* HBr adsorbed on Si(100)-(2×1), with one OH and one H on each dimer, and every OH on the same side of the row, coverage 0.85 per nm², reacted: split into Br (unbound) and H (on O), 1 Br-H bond opened: RPBE-D3//r2SCAN+rVV10 (remark: not checked against measurements; other products may be lower) E_ads for reactive adsorption from the gas phase (negative if exothermic) -0.38 eV